ωB97M-V//r2SCAN+rVV10 gives the etch step (*Si)3SiH + HBr(g) → (*Si)2SiHBr + *SiH (HBr breaking the Si-Si back bond) on Si(111) whose top-layer Si atoms each carry one H (simulation cell with a 1.15 nm² cross-section parallel to the surface) (remark: r2SCAN+rVV10 missed its lab check on barriers) an intrinsic activation energy (relative to the adsorbed reactant) of 1.74 eV, a transition-state energy vs. reactants at infinite separation of 1.61 eV, a reverse barrier of 1.73 eV and an overall activation barrier (maximum energy increase from any state to a subsequent one) of 1.74 eV.
HSE06-D3(BJ)//r2SCAN+rVV10 predicts that the reaction AsH3(g) → AsH2* + H* (dissociative adsorption) at the two atoms of one dimer (bare Ge and bare Ge) on clean Si(001)-2×1, with its top two layers of Ge (2.36 nm² cell) (remark: r2SCAN+rVV10 missed its lab check on barriers) has an activation barrier from the adsorbed state of 0.91 eV, a saddle-point energy relative to the separated reactants of -0.10 eV and a reverse barrier of 1.73 eV.
HSE06-D3(BJ)//r2SCAN+rVV10 with a CCSD(T) cluster correction predicts that the etch step (*NH)2(*O)SiF + HF(g) → (*NH)2SiF2 + *OH (HF breaking the Si-O back bond; NH in place of two of the site's O neighbours) on α-cristobalite SiO2(101) at a single-silanol coverage of 4.9 groups/nm² (computational cell spanning 1.63 nm² in the surface plane) (remark: r2SCAN+rVV10 missed its lab check on barriers) has an energy barrier from the adsorbed reactants to the transition state of 1.94 eV, a relative TS energy (separated reactants = 0) of 1.33 eV and a reverse barrier of 1.35 eV.
r2SCAN+rVV10 predicts that the reaction N-H* + SiMe3(NMe2) → N-SiMe3* + HNMe2 (SiMe3(NMe2) = (dimethylamino)trimethylsilane) on a-Si3N4 with an areal density of 4.3 per nm² for NH2 and 4.3 per nm² for NH (cell footprint 1.16 nm²) (remark: this method missed its lab check on barriers; its edge-sharing tetrahedra may be unusually reactive; one patch of a glass that a learned potential made; the slab has a lower form) has an Ea from the adsorbed state of 1.38 eV and an ETS − E(separated reactants) of 0.67 eV.